{"formula": "CH3CH2NHCH3 adsorbed on Ni(111)", "xc": "RPBE//rev-vdW-DF2", "remark": "the same calculation in rev-vdW-DF2 missed its lab check", "adsorption energy (negative if bound) [eV]": -0.14, "formation energy (against CH4(g), NH3(g) and H2(g)) [eV]": 2.76}
{"formula": "phenol adsorbed on α-quartz SiO2(0001) with 9.7 geminal silanols per nm²", "case": "adsorbed without dissociation, 0.70/nm²", "xc": "ωB97M-V//r2SCAN+rVV10", "remark": "the same calculation in r2SCAN+rVV10 missed its lab check", "adsorption energy (negative if bound) [eV]": -0.64}
{"formula": "Ru(EtCp)(dmpd) adsorbed on Ru(10-11)", "case": "dmpd: 2,4-dimethylpentadienyl", "xc": "RPBE//rev-vdW-DF2", "remark": "the same calculation in rev-vdW-DF2 missed its lab check", "adsorption energy (negative if bound) [eV]": 0.75, "formation energy (against Ru(s), CH4(g) and H2(g)) [eV]": 16.89}
{"formula": "SiH4/Si(111)-(2×2) adatom/rest-atom reconstruction (bare)", "case": "adsorbed without dissociation, 0.65/nm²", "xc": "HSE06-D3//r2SCAN+rVV10", "remark": "the same calculation in r2SCAN+rVV10 missed its lab check", "adsorption energy (negative if bound) [eV]": -0.37}
{"formula": "C2H4/C54-TiSi2(111) (Si-terminated)", "xc": "r2SCAN+rVV10//rev-vdW-DF2", "remark": "the same calculation in rev-vdW-DF2 missed its lab check", "adsorption energy (negative if bound) [eV]": -1.00, "formation energy (against CH4(g) and H2(g)) [eV]": 1.62}
{"formula": "ScCp3 adsorbed on hydroxylated α-Al2O3(0001), with 15.3 bridging OH per nm²", "case": "adsorbed without dissociation, 0.73/nm²", "xc": "HSE06-D3//r2SCAN+rVV10", "remark": "not checked against measurements", "adsorption energy (negative if bound) [eV]": -1.00}
{"formula": "ZnEt2 adsorbed on bare monoclinic HfO2(-111)", "case": "coverage 0.76 per nm², intact", "xc": "r2SCAN+rVV10", "remark": "not checked against measurements", "adsorption energy (negative if bound) [eV]": -1.64}
{"formula": "MoO2Cl2 adsorbed on Mo(110) precovered with 5.3 H per nm²", "case": "1.12 nm² cell", "xc": "RPBE//rev-vdW-DF2", "remark": "the same calculation in rev-vdW-DF2 missed its lab check on clean surfaces; it may split as it lands", "adsorption energy (negative if bound) [eV]": -2.83, "change in adsorption energy from the clean surface (positive if weaker) [eV]": 0.05}
{"formula": "CuO/Cu(111) adsorption system", "xc": "RPBE//rev-vdW-DF2", "remark": "the same calculation in rev-vdW-DF2 missed its lab check", "adsorption energy (negative if bound) [eV]": -3.12, "formation energy (against Cu(s), H2O(g) and H2(g)) [eV]": 1.93}
{"formula": "BHCl2 adsorbed on W(110)", "xc": "RPBE//rev-vdW-DF2", "remark": "the same calculation in rev-vdW-DF2 missed its lab check", "adsorption energy (negative if bound) [eV]": -1.49, "formation energy (against HCl(g), BH3(g) and H2(g)) [eV]": -3.11}
{"formula": "hexafluoroacetylacetone (enol) adsorbed on bare θ-TaN(0001), ending in Ta", "case": "adsorbed without dissociation, 1.12/nm²", "xc": "r2SCAN+rVV10", "remark": "this method missed its lab check; the surface is metastable, as it has a lower form; at best metastable, as a reacted form is lower in r2SCAN+rVV10", "adsorption energy (negative if bound) [eV]": -4.94}
{"formula": "AlMe3 adsorbed on GaN(10-10), with one F on each top Ga and one H on each top N", "case": "coverage 1.01 per nm², intact", "xc": "ωB97M-V//r2SCAN+rVV10", "remark": "not checked against measurements; counts from the monomer, though the vapour can be largely dimers; at best metastable, as a reacted form is lower in r2SCAN+rVV10", "adsorption energy (negative if bound) [eV]": -1.14}
{"formula": "H2S on β-Si3N4(0001) with 6.0 F and 6.0 NH per nm²", "case": "adsorbed without dissociation, 0.67/nm²", "xc": "CCSD(T)-corrected RPA+rSE//r2SCAN+rVV10", "remark": "not checked against measurements", "adsorption energy (negative if bound) [eV]": -0.26}
{"formula": "HCl adsorbed on bare anatase TiO2(001)", "case": "coverage 0.78 per nm², intact", "xc": "rev-vdW-DF2//r2SCAN+rVV10", "remark": "not checked against measurements; the real surface's reconstruction is left out; at best metastable, as a reacted form is lower in r2SCAN+rVV10; a bond of the surface opens", "adsorption energy (negative if bound) [eV]": -0.36}
{"formula": "ZnF2/Ir(111) adsorption system", "xc": "r2SCAN+rVV10//rev-vdW-DF2", "remark": "the same calculation in rev-vdW-DF2 missed its lab check", "adsorption energy (negative if bound) [eV]": -1.75, "formation energy (against Zn(s), HF(g) and H2(g)) [eV]": -1.17}